Formula  System  Functional  Remark  Result
β-Si3N4(0001) with surface group densities of 6.0 nm⁻² (OH) and 6.0 nm⁻² (NH)  reaction O-H* + Ru(C6H6)(chd) → O-Ru(C6H6)(chd·H)* (Ru(C6H6)(chd) = (benzene)(1,3-cyclohexadiene)ruthenium), 1.50 nm² surface unit cell, gas-phase pressure of 10 Pa  transition-state theory on HSE06-D3(BJ)//r2SCAN+rVV10  r2SCAN+rVV10 missed its lab check on sticking probabilities; a lower path may exist; the product can fall back, so it assumes a further step that takes 1 s; the saddle may be that of another motion; the slab has a lower form  log10 of the net rate per site in s⁻¹ at 150 °C, for this reaction in the absence of competing ones -14.9; log10 of the net rate per site in s⁻¹ at 250 °C, for this reaction in the absence of competing ones -14.9; log10 of the net rate per site in s⁻¹ at 350 °C, for this reaction in the absence of competing ones -14.9; log10 of the net rate per site in s⁻¹ at 450 °C, for this reaction in the absence of competing ones -14.9
Cu(110) (clean surface)  reaction [C6H5N]H* + Hf(NMe2)4 → [C6H5N]Hf(NMe2)3* + HNMe2 (Hf(NMe2)4 = tetrakis(dimethylamido)hafnium) at a full inhibitor layer of aniline (bound by aniline → C6H6N* + ½ H2; 3.7 per nm²), less one molecule per cell,, cell footprint 1.08 nm²  optB88-vdW//r2SCAN+rVV10  not checked against measurements  energy of the transition state with respect to the separated reactants -0.66 eV; activation barrier relative to the adsorbed state 0.92 eV; final-state energy with products adsorbed, relative to reactants at infinite separation -0.73 eV; E(separated products) − E(separated reactants) -0.69 eV
H-covered Si0.5Ge0.5(100)-(2×1) in which both atoms of every dimer carry one H each  reaction Si-H* + Ru(EtCp)2 → Si-Ru(EtCp)* + EtCpH (Ru(EtCp)2 = bis(ethylcyclopentadienyl)ruthenium), 1.22 nm² surface unit cell, gas-phase pressure of 10 Pa  transition-state theory on HSE06-D3(BJ)//r2SCAN+rVV10  r2SCAN+rVV10 missed its lab check on sticking probabilities; a lower path may exist; one random arrangement of the alloy; with estimated vibrations  log10 of the net rate per site in s⁻¹ at 150 °C, for this reaction in the absence of competing ones -20.4; log10 of the net rate per site in s⁻¹ at 250 °C, for this reaction in the absence of competing ones -15.6; log10 of the net rate per site in s⁻¹ at 350 °C, for this reaction in the absence of competing ones -12.3; log10 of the net rate per site in s⁻¹ at 450 °C, for this reaction in the absence of competing ones -10.0
non-crystalline HfO2 with 6.7 surface OH groups per square nanometer  reaction Hf(NMe2)4 → HfC8H24N4(H)* (in which the surface's O-H bond parts, with what it took from the surface in brackets; Hf(NMe2)4 = tetrakis(dimethylamido)hafnium) at a full inhibitor layer of FC6H4NH2 (bound by FC6H4NH2 + OH* → C6H5NF* + H2O; 3.3 per nm²), less one molecule per cell,, 1.19 nm² surface unit cell, gas-phase pressure of 10 Pa  transition-state theory on r2SCAN+rVV10  not checked against measurements; from a constrained structure, not a true saddle; one patch of a glass that a learned potential made; the product can fall back, so it assumes a further step that takes 1 s; with estimated vibrations  log10 of the net rate per site in s⁻¹ at 150 °C, for this reaction in the absence of competing ones -4.9; log10 of the net rate per site in s⁻¹ at 250 °C, for this reaction in the absence of competing ones -8.0; log10 of the net rate per site in s⁻¹ at 350 °C, for this reaction in the absence of competing ones -10.0